DFT results

r²SCAN, against HSE06's band edges gives Cr on Mg's site in Mg2ZnTe3 (Cmc21) a defect's donor level, below the conduction-band bottom of 2.37 eV, a defect's acceptor level, above the valence-band top of 1.68 eV and a depth of Cr's deepest level of 1.28 eV.
r²SCAN+D4 gives Ra2S(0001) surface (P-3m1) a surface energy of 0.30 J/m².